At the DFT-LDA level, NiIrPd2Ge2 in P-6m2 shows a density of states within about 0.2 eV of the Fermi level of 0.491 states/eV per atom.

At the GGA-PBEsol level, ordered PtNiGe0.5Si1.5 in Pm (ε_biax = +1.6% in the (001) plane, all other strains zero) shows a density of states within about 0.2 eV of the Fermi level of 0.246 states/eV per atom, an energy relative to the unstrained cell of 8.629 meV/atom and a mean in-plane stress, positive in tension of 6.070 GPa.

As measured, PdCo (phase not stated) has an ordered moment of 1.97 μB (for Co, neutron diffraction). At the revTPSS level, PdCo in P-6m2 shows a density of states within about 0.2 eV of the Fermi level of 0.948 states/eV per atom, a mean Fermi velocity of 3.580 10⁵ m/s, a spin polarisation near the Fermi level of -72.22 % and a largest spin moment on one atom of 1.934 μB.

According to WC, InBSb2 in P3m1 (3 GPa) has a density of states within about 0.2 eV of the Fermi level of 0.277 states/eV per atom and a mean Fermi velocity of 5.489 10⁵ m/s.

According to DFT-LDA, MoV2HfN4 in P2/m has a density of states within about 0.2 eV of the Fermi level of 0.421 states/eV per atom.

According to r²SCAN, ReB in Cmcm has a density of states within about 0.2 eV of the Fermi level of 0.449 states/eV per atom and a mean Fermi velocity of 6.128 10⁵ m/s.

At the GFN1-xTB (tight binding) level, ordered Sn0.5Si1.5GeC in Cm (-2% [001] uniaxial strain) shows a density of states within about 0.2 eV of the Fermi level of 0.059 states/eV per atom, an energy relative to the unstrained cell of 3.041 meV/atom and a uniaxial stress, positive in tension of -2.890 GPa.

At the rev-vdW-DF2 level, ordered CdS0.5Se0.25Te0.25 in P4mm shows a density of states within about 0.2 eV of the Fermi level of 0.125 states/eV per atom.

At the DFT-LDA level, a 2D slab of WS2 (uniaxially strained by +1.5% along a shortest lattice vector) shows a density of states within about 0.2 eV of the Fermi level of 0.276 states/eV per atom.

At the GGA-PBEsol level, TiPbLi2Se4 in Pmm2 shows a density of states within about 0.2 eV of the Fermi level of 0.240 states/eV per atom.

At the GGA-PBE level, fcc Ti (biaxial ε∥ = +3%, (110) plane) shows a density of states within about 0.2 eV of the Fermi level of 1.797 states/eV per atom, a mean Fermi velocity of 3.197 10⁵ m/s, an energy relative to the unstrained cell of 14.53 meV/atom and a mean in-plane stress, positive in tension of 5.133 GPa.

According to DFT-LDA, Mn2AlSb in P21 has a density of states within about 0.2 eV of the Fermi level of 0.588 states/eV per atom, a spin polarisation near the Fermi level of -28.31 % and a largest spin moment on one atom of 2.595 μB.